PBEsol on r²SCAN+rVV10 geometries predicts that TiO2 in the rutile structure ((100) film at +0.5% biaxial strain, space group Pnnm, the ideal rutile cell's axes) (remark: this method missed its lab check) has an electronic contribution to the permittivity along a of 7.40, a high-frequency dielectric constant along b of 7.49 and an optical-frequency dielectric constant for E ∥ c of 8.88.